Simulation summary

A15 V3Au, point defect Li_Au, sublattice concentration 1/8
functional: r2SCAN+D3(BJ)
energy of substitution: 1.77 eV

CdHg3Zn2Te6 (Pm), neutral Hg vacancy (site 2 of 3), 24-atom cell, from the pure elements
functional: SCAN
remark: doubtful: it includes the strain energy of another functional's geometry
formation energy: 1.57 eV